DFT results

formula  space group  functional  result
La12SnGe4S28  P1  r2SCAN  bulk over shear modulus 2.06; longitudinal sound speed 4.76 km/s; transverse sound speed 2.58 km/s; mean sound speed 2.88 km/s; Debye temperature 296 K; minimum lattice thermal conductivity 0.66 W/(m K)
MnSnF$_{4}$  P$\bar{1}$  r²SCAN+U  mean Bader charge (Mn) 1.66 e; mean Bader charge (Sn) 1.62 e; mean Bader charge (F) -0.82 e
YO$_{2}$  P$\bar{1}$  r2SCAN  hole mass (at 18° from [1−10]) 2.0 m_e; hole mass (at 11° from [111]) 3.4 m_e; hole mass (at 24° from a) 5.4 m_e
EuFe$_{2}$Cl$_{8}$  P2/c  r²SCAN+U+rVV10  formation energy -1.51 eV per atom
Sr$_{5}$Ca$_{4}$Mg  P4/mmm  r2SCAN  volume 47.3 Å³ per atom
MgHfZn$_{3}$  Cmcm  r2SCAN  absorption of a small sphere in water (400 to 700 nm) 14 μm²/μm³; absorption of a small sphere in water (700 to 1350 nm) 4.4 μm²/μm³
FrRuF$_{6}$  R$\bar{3}$m  r2SCAN  mean Bader charge (Fr) 0.99 e; mean Bader charge (Ru) 2.54 e; mean Bader charge (F) -0.59 e
Ca$_{2}$MgI$_{6}$  P$\bar{3}$1m  r²SCAN+rVV10  distance to the next valence band 0.13 eV